* non-crystalline RuO₂ skin on Ru(0001) carrying 3.8 OH groups per nm² (native oxide of ruthenium, modelled), reaction HfCpCl3 → Hf(C5H5)Cl2* + Cl* (HfCpCl3 = trichloro(cyclopentadienyl)hafnium), 1.57 nm² of surface per supercell: r²SCAN+rVV10 (remark: an unconfirmed saddle; one patch of a glass that a learned potential made) dTS(Hf–Cl) of the bond cleaved in the reaction 2.66 Å, lower limit of the transition-state imaginary frequency 50 cm-1